compound	symmetry	case	method	remark	result
intermetallic Fe<sub>3</sub>RhCo<sub>2</sub>(110) surface	P4/mmm	4.0 Å film	hybrid DFT (HSE06)	-	calculated band gap 0.0 eV
Pt5In2	Cccm	-	PET-MAD-S 1.6 (machine-learned potential)	without LO-TO splitting	highest zone-center phonon 188 cm⁻¹
Ge<sub>5</sub>Si<sub>2</sub>	R3m	-	DFT (PBEsol)	-	calculated widest gap near the Fermi level 0.314 eV; calculated gap between filled and empty levels 0.314 eV
Ag<sub>2</sub>TeSe<sub>4</sub>	Pbam	-	DFT (r2SCAN)	-	lattice constant a 6.037 Å; lattice constant b 14.62 Å; lattice constant c 3.978 Å
CaRuCoSi2	I-4m2	Pt substituting for Co, 1 in 5	DFT (r2SCAN)	-	lattice constant a 4.044 Å; lattice constant c 9.839 Å; mean distance from the doped site to its 4 nearest neighbours 2.434 Å; change in volume per atom 1.171 %
InGaSe3	P21/m	-	rVV10	-	lowest optical phonon at the zone centre (negative if imaginary) 24.71 cm⁻¹
intermetallic Nb<sub>6</sub>PtGa(100) surface	I4/mmm	11.9 Å film	r2SCAN+SOC	doubtful: it includes the strain energy of another functional's geometry	surface energy 2.1 J/m²
copper tin telluride Cu<sub>2</sub>SnTe<sub>3</sub>	Cm	Ir-for-Sn substitution, 1 in 5	vdW-DF2	-	density of states within about 0.4 eV of the Fermi level 0.313 states/eV per atom
intermetallic LaAu<sub>10</sub>Ag<sub>2</sub>	P-1	-	DFT (r2SCAN)	-	density of states within about 0.4 eV of the Fermi level 0.284 states/eV per atom
intermetallic IrSn<sub>2</sub>	-	(311) thin film, about 8 Å thick	hybrid DFT (HSE06)	-	density of states within about 0.2 eV of the Fermi level 0.589 states/eV per atom
iron germanide Fe<sub>4</sub>Ge	-	(110) thin film, about 9 Å thick, with Co for the outermost Fe	DFT (r2SCAN)	-	work function 4.3 eV
magnesium mercury selenide MgHg<sub>2</sub>Se<sub>3</sub>	Cm	-	DFT (PBEsol)	-	shear modulus (Hill average) 13.85 GPa; Young's modulus (Hill average) 38.00 GPa; highest zone-centre vibration of the computed cell 270.6 cm⁻¹; Poisson's ratio (Hill average) 0.372; longitudinal speed of sound in a polycrystal 3.216 km/s; transverse speed of sound in a polycrystal 1.453 km/s
YLuInSc3Pd6	Imm2	-	DFT (PBEsol)	-	bulk modulus 118 GPa
Ti3Mo2Al	P4/mmm	neutral Al-on-Mo antisite, 24-atom cell, from the pure elements	DFT (PBEsol)	-	formation energy -0.9 eV
Hf6PdSb	Pm-3	-	r2SCAN-L	-	formation energy -0.2 eV per atom
SiGe<sub>4</sub>C<sub>3</sub>	I-42m	-	PET-OMAD-S+D3(BJ) (machine-learned potential)	-	volume 14 Å³ per atom
Cu3Au-type PtCu<sub>3</sub>	-	Ta-for-Pt substitution, 1 in 8	DFT (r2SCAN)	-	lattice constant a 3.695 Å; mean distance from the doped site to its 12 nearest neighbours 2.620 Å; change in volume per atom 0.664 %
intermetallic ScZrZn<sub>3</sub>	Cmcm	-	DFT (r2SCAN)	-	volume 18 Å³ per atom
intermetallic Sr<sub>2</sub>AuZn<sub>4</sub>Sn<sub>3</sub>	P-4m2	neutral vacant Sn site (4-fold site), 30-atom cell	r2SCAN+SOC	-	density of states within about 0.4 eV of the Fermi level 0.357 states/eV per atom
intermetallic CoNi<sub>4</sub>Cu	P4/mmm	-	hybrid DFT (HSE06)	doubtful: the cells may be in different spin or electronic states, so their differences needn't come from the stated change	density of states within about 0.2 eV of the Fermi level 0.455 states/eV per atom; spin polarisation near the Fermi level -53.14 %; largest spin moment on one atom 2.093 μB
tantalum iron arsenide TaFeAs	Pnma	neutral vacant Fe site, 24-atom cell, from the pure elements	MACE-MPA-0 (machine-learned potential)	-	formation energy 0.5 eV
strontium zinc silicide SrZnSi	P6<sub>3</sub>/mmc	-	hybrid DFT (HSE06)	-	density of states within about 0.2 eV of the Fermi level 0.118 states/eV per atom
intermetallic Fe<sub>3</sub>Pt<sub>2</sub>	I4/mmm	-	WC	-	density of states within about 0.2 eV of the Fermi level 0.914 states/eV per atom; spin polarisation near the Fermi level -66.07 %; largest spin moment on one atom 3.060 μB
magnesium zinc nitride MgZn<sub>2</sub>N<sub>2</sub>	P-3m1	-	TM	-	calculated band gap 0.3 eV
intermetallic La<sub>4</sub>PdNi	P4/mcc	-	MACE-MPA-0 (machine-learned potential)	without LO-TO splitting	highest zone-center phonon 101 cm⁻¹
TiTaC2	I41/amd	Si substituting for C, 1 in 16	DFT (LDA)	-	density of states within about 0.4 eV of the Fermi level 0.306 states/eV per atom
titanium zirconium molybdenum sulfide Ti<sub>2</sub>ZrMoS<sub>8</sub>	C2/m	-	r2SCAN+rVV10	-	density 3.739 g/cm³; mean distance to the nearest neighbour 2.440 Å; lattice constant a 11.57 Å; lattice constant b 6.920 Å; lattice constant c 5.986 Å; β of the conventional cell 90.27 °
tantalum vanadium carbide Ta<sub>3</sub>V<sub>2</sub>C<sub>5</sub>	I4/mmm	(110) surface, 8.7 Å film	optPBE-vdW	-	density of states within about 0.2 eV of the Fermi level 0.560 states/eV per atom
ZrIr2Ni	P4/mmm	Hf substituting for Zr, 25% Hf	LAK	-	density of states within about 0.4 eV of the Fermi level 0.700 states/eV per atom
intermetallic NbRh	P4/mmm	In-for-Nb substitution, 25% In	AM05	-	density of states within about 0.4 eV of the Fermi level 0.776 states/eV per atom
zirconium telluride Zr<sub>5</sub>Te<sub>6</sub>	P-3m1	-	DFT (LDA)	doubtful: it includes the strain energy of another functional's geometry	formation energy -1.0 eV per atom
intermetallic Pt<sub>3</sub>Ag<sub>2</sub>	P1	neutral vacant Pt site (site 2 of 6), 30-atom cell, Pt-rich	MS-B86bl	doubtful: it includes the strain energy of another functional's geometry	formation energy 1.4 eV